First-principles data

formula  space group  system  functional  remark  result
platinum  Fm-3m  suspended (111)-oriented film, 1.13 nm in thickness,, 5 atomic planes, ordered array of 7.5 F adatoms per nm² on the upper surface  r2SCAN on rescaled PBEsol geometries  this method missed its lab check on elements' work functions  work function (mean of the top and bottom faces) 6.89 eV
titanium aluminide  P4/mmm  isolated [001] nanowire with a diameter of 1.27 nm, made, Miller indices of the 4-atom cell, 32 atoms per periodic unit, composition Al₁₆Ti₁₆  r2SCAN  this method missed its lab check on elements' work functions; magnetic here, unlike the bulk, perhaps spuriously  work function 3.77 eV
initially bare Rh(111), after adsorbing 16.1 O per nm²  -  0.75 nm² cell  rev-vdW-DF2//r2SCAN+rVV10  r2SCAN+rVV10 missed its lab check on level shifts; r2SCAN+rVV10's magnetism here may be an artefact  work function 6.61 eV; change in work function from the unmodified surface 1.17 eV
CO on Ir(100)  -  supercell area of 1.19 nm²  rev-vdW-DF2  a forced packing, past saturation  work function (15.1 per nm²) 7.10 eV; mean Bader charge per adsorbate (15.1 per nm²) -0.15 e; work function (16.8 per nm²) 7.17 eV; mean Bader charge per adsorbate (16.8 per nm²) -0.15 e
palladium monosilicide  Pnma  suspended (010)-oriented film, 0.86 nm in thickness,, number of atomic layers N = 5  RPBE on rescaled r2SCAN geometries  this method missed its lab check on elements' work functions  work function 4.54 eV
an adlayer of EtCp on Al/Ru-terminated RuAl(110)  -  1.77 nm² cell  rev-vdW-DF2  -  work function (2.3 per nm²) 3.48 eV; mean Bader charge per adsorbate (2.3 per nm²) -0.85 e; work function (2.8 per nm²) 3.54 eV; mean Bader charge per adsorbate (2.8 per nm²) -0.81 e; work function (3.9 per nm²) 3.48 eV; mean Bader charge per adsorbate (3.9 per nm²) -0.89 e
initially bare Ru(10-10), after adsorbing 1.1 S per nm²  -  0.92 nm² cell  rev-vdW-DF2//r2SCAN+rVV10  r2SCAN+rVV10 missed its lab check on level shifts; r2SCAN+rVV10's magnetism here may be an artefact  work function 5.01 eV; change in work function from the unmodified surface 0.00 eV
molybdenum  Im-3m  suspended (111)-oriented film, 1.18 nm in thickness,, 13 atomic planes, ordered array of 5.8 Cl adatoms per nm² on the upper surface  PBEsol on rescaled r2SCAN geometries  this method missed its lab check on elements' work functions  work function (mean of the top and bottom faces) 4.26 eV
zirconium trialuminide  I4/mmm  isolated [100] nanowire with a diameter of 0.81 nm, made, D0₂₃ structure, 12 atoms per repeat unit, composition Al₉Zr₃  RPBE on rescaled r2SCAN geometries  this method missed its lab check on elements' work functions  work function 3.78 eV
AlSc  Pm-3m  suspended (100)-oriented film, 1.86 nm in thickness,, atomic layers: 11, termination: Al on both faces  RPBE on rescaled r2SCAN geometries  this method missed its lab check on elements' work functions  work function 3.74 eV
H-adsorbed Au(100) (θ = 0.7 H/nm², initially adsorbate-free surface)  -  1.34 nm² supercell  RPBE//r2SCAN+rVV10  r2SCAN+rVV10 missed its lab check on level shifts  work function 4.86 eV; change in work function from the unmodified surface 0.01 eV
layer of adsorbed dimethylacetamidinate ligands on the Al-terminated (10-11) facet of Ni₂Al₃  -  1.21 nm² cell, Me-amd: N,N'-dimethylacetamidinate  rev-vdW-DF2  a forced packing, past saturation  work function (5.0 per nm²) 2.31 eV; mean Bader charge per adsorbate (5.0 per nm²) -0.94 e